{"formula": "amorphous InZnO_x (In/Zn = 1/5)", "case": "Zn atom (bonded to 4 O; 2.75 Å from the defect) at an O vacancy (charge +2; the missing O was bonded to 1 In and 3 Zn; nearest metals Zn at 2.4 Å, Zn at 2.5 Å, Zn at 2.7 Å, Zn at 3.1 Å and In at 3.1 Å)", "xc": "r2SCAN", "remark": "not checked against measurements; a learned potential made the glass; includes a lasting rearrangement of the glass; without the cell's charged background, about 0.2 eV higher per unit of positive charge; with the core hole its sign may differ", "initial-state Zn 1s core-level shift (CLS) from the mean Zn binding energy in the defect-free film [eV]": 0.53, "defect-induced initial-state shift in the Zn 1s binding energy of the same atom [eV]": 0.44}
{"formula": "amorphous InZnO_x (In/Zn = 1/2)", "case": "Zn atom (with a share of the trapped electrons; neighbours O at 1.96, 2.02 and 2.06 Å; nearest metal Zn at 2.46 Å; 1.78 Å from the defect) at an O vacancy holding one H (charge -1; as H on metal; the missing O was bonded to 5 Zn; nearest metals Zn at 1.8 Å, Zn at 1.9 Å, Zn at 2.1 Å, Zn at 2.2 Å and Zn at 2.3 Å)", "xc": "r2SCAN", "remark": "not checked against measurements; a learned potential made the glass; it may ionize in a larger cell; metals trap two of the electrons, and in HSE06 such forms are almost never as stable as charge +1; without the cell's charged background, about 0.2 eV higher per unit of positive charge; with the core hole its sign may differ", "initial-state Zn 1s core-level shift (CLS) from the mean Zn binding energy in the defect-free film [eV]": 0.70, "defect-induced initial-state shift in the Zn 1s binding energy of the same atom [eV]": 0.41}
{"formula": "amorphous InZnO_x (In/Zn = 1/3)", "case": "Zn atom (bonded to 4 O; 3.74 Å from the defect) at interstitial H (charge -1; as H on metal; nearest metals Zn at 1.6 Å, In at 1.9 Å, Zn at 2.7 Å, Zn at 3.0 Å and Zn at 3.1 Å)", "xc": "r2SCAN", "remark": "not checked against measurements; a learned potential made the glass; usually not the lowest form at this charge; without the cell's charged background, about 0.2 eV higher per unit of positive charge; with the core hole its sign may differ", "initial-state Zn 1s core-level shift (CLS) from the mean Zn binding energy in the defect-free film [eV]": -0.07, "defect-induced initial-state shift in the Zn 1s binding energy of the same atom [eV]": -0.10}
{"formula": "amorphous GaZnO_x (Ga/Zn = 1/5)", "case": "Zn atom (bonded to 4 O; 3.22 Å from the defect) at an O vacancy (charge 0; the missing O was bonded to 1 Ga and 3 Zn; nearest metals Zn at 1.5 Å, Zn at 1.6 Å, Zn at 1.6 Å, Ga at 2.6 Å and Zn at 3.2 Å)", "xc": "r2SCAN", "remark": "not checked against measurements; a learned potential made the glass; with the core hole its sign may differ", "initial-state Zn 1s core-level shift (CLS) from the mean Zn binding energy in the defect-free film [eV]": 0.49, "defect-induced initial-state shift in the Zn 1s binding energy of the same atom [eV]": 0.07}